{"compound": "AuPd3Zr4", "space_group": "Pm", "method": "r2SCAN", "density of states within about 0.2 eV of the Fermi level [states/eV per atom]": 0.924}
{"compound": "Hf3S4SeTe", "space_group": "P3m1", "system": "+1.6% biaxial strain in the (0001) plane, other dimensions held", "method": "rev-vdW-DF2", "density of states within about 0.2 eV of the Fermi level [states/eV per atom]": 0.212, "energy relative to the unstrained cell [meV/atom]": 5.286, "mean in-plane stress, positive in tension [GPa]": 2.160}